Task: estimate the hybrid DFT (HSE06) result for SnCs2Te3 (space group Pbca).
Answer: calculated least direct gap 1.47 eV

Task: estimate the strained cells' stresses (r2SCAN) result for Sn7BaS8 (space group Cm) (temperature: 600, bands: hse06, carriers: holes, doping: 19).
Answer: longitudinal modulus, as AMSET was given it 50 GPa

Q: What does DFT (r2SCAN) give for Nb3Al6Ga5ZnO24 (space group Cm)?
A: The calculated band gap is 1.10 eV.

Task: estimate the DFT (r2SCAN) result for RhAlO3 (space group R-3).
Answer: bulk modulus 248 GPa

Q: What does the Boltzmann equation for a metal (on r2SCAN's electron-phonon coupling, with PBEsol's spin-orbit correction) give for BeHf3BN2 (space group R3m) (spin-orbit: if heavy)?
A: The phonon-limited resistivity at 300 K in r2SCAN, with any correction for spin-orbit coupling is 12.48 μΩ cm, the phonon-limited resistivity at 300 K along the best direction in r2SCAN, with any correction for spin-orbit coupling is 12.20 μΩ cm, the ratio of the highest to the lowest resistivity by direction in r2SCAN, with any correction for spin-orbit coupling is 1.07, the mean free path of electrons at 300 K in r2SCAN, with any correction for spin-orbit coupling is 13.8 nm, the Drude lifetime of the electrons at 300 K in r2SCAN, with any correction for spin-orbit coupling is 15.1 fs and the resistivity at 300 K of a square wire 8 nm wide in r2SCAN, with any correction for spin-orbit coupling is 33.8 μΩ cm.

Task: estimate the G₀W₀@r2SCAN result for Bi3Zr5S (space group P63/mcm) (start: r²SCAN).
Answer: lifetime of electrons at 2 eV by G0W0 5.9 fs, inelastic mean free path of electrons at 2 eV by G0W0 1.3 nm, lifetime of holes at 2 eV by G0W0 6.5 fs, inelastic mean free path of holes at 2 eV by G0W0 1.3 nm and inelastic mean free path of electrons at 5 eV by G0W0 0.4 nm

Task: estimate the DFT (r2SCAN) result for the Ge7Se(010) surface (space group Cmcm).
Answer: work function 5.12 eV

Task: estimate the r2SCAN, on the structure from r2SCANh result for Bi8Zr3Ti5O28 (space group P1).
Answer: electronic permittivity in r2SCAN 5.76

Q: What does DFT (r2SCAN) give for the Cu2Co2Hf3Sb4(101) surface (space group P-4m2) (NSP calculation) (remark: may be polar)?
A: The surface energy is 1.56 J/m2.

Q: What does r2SCAN+rVV10 give for BiTlBa (space group F-43m)?
A: The formation energy is -0.41 eV/atom.

Task: estimate the DFT (r2SCAN) result for the (111) surface of L12 ScAl3 (space group Pm-3m).
Answer: work function 4.37 eV

Task: estimate the strained cells' levels (r2SCAN, without spin-orbit coupling) result for CuAgSiTe3 (space group Cc) (temperature: 300, bands: hse06, carriers: holes, doping: 19).
Answer: holes' deformation potential 2.5 eV